First-principles data

## Cs7Ag3 (space group P-3m1, #164), spin-orbit: if heavy
r²SCAN with the coupling to phonons results
remark: relaxed again to a volume 9% larger than its try's
Sommerfeld coefficient γ in r2SCAN, with any correction for spin-orbit coupling: 21.06 mJ/(mol K²)

## InHf6N4 (space group R-3m, #166), non-spin-polarized
r²SCAN results
formation energy: -1.46 eV/atom

## CsRb2Ag2GaSeS3 (space group P21/c)
r²SCAN+rVV10 results
density: 4.07 g/cm³
energy above competing phases: 46 meV/atom
cohesive energy: 3.33 eV/atom

## AlSiS (space group R-3m), orbitals: Al S Si
the single-layer tool (HSE06, on r²SCAN+D4's structure) results
band gap of a free layer in HSE06: 1.64 eV

## Rh4Zn3Al (space group Im-3m, #229)
PBEsol results
bulk modulus: 205 GPa

## KMo2O4 (space group P-1, #2)
HSE06 results
volume: 13.4 Å³/atom

## BeSnN2 (space group Pna21, #33), temperature: 300
Boltzmann equation in r²SCAN results
mean lattice thermal conductivity in r2SCAN at 300 K: 20.2 W/(m K)
lattice thermal conductivity in its worst direction at 300 K by the Boltzmann equation in r2SCAN: 17.42 W/(m K)
ratio of the best direction's lattice thermal conductivity to the worst's at 300 K by the Boltzmann equation in r2SCAN: 1.25
mean width of the phonons, as a share of their frequency, at 300 K by the Boltzmann equation in r2SCAN: 0.56 %
share of the lattice thermal conductivity that is tunnelling between modes at 300 K by the Boltzmann equation in r2SCAN: 0.91 %

## BaLaOF3 (space group P4/nmm, #129)
r²SCAN results
density: 5.45 g/cm³
energy above competing phases: 21 meV/atom
cohesive energy: 6.06 eV/atom

## Zr5Al2SiN (space group I4/mcm, #140)
r²SCAN results
formation energy: -0.79 eV/atom

## CeHf7O16 (space group P1)
r²SCAN results
bulk modulus: 212 GPa

## LiTl2CrF6 (space group Fm-3m, #225)
r²SCAN results
volume: 13.8 Å³/atom

## Pd6Ga2O9 (space group F222, #22)
r²SCAN results
volume: 12.6 Å³/atom

## Al2SiSe (space group I-42d)
HSE06 results
formation energy: -0.37 eV/atom

## NbMoSi4 (0 0 1) surface (space group P4/mmm, #123)
r²SCAN results
surface energy: 2.21 J/m2

## WRu3 (20-21) surface (space group P63/mmc, #194)
r²SCAN results
surface energy: 3.00 J/m2

## Ti4SbN4 (space group I4/mmm)
r²SCAN results
ratio of the second-greatest to the greatest of the three principal plasma energies: 1
share of sunlight that a flat surface absorbs: 31 %
transmittance of daylight through a film 10 nm thick: 46 %
plasmonic quality −ε1/ε2 at 800 nm: 1.41
reflectance at 800 nm: 76 %
contrast of the reflectance between polarisations at 800 nm: 26 points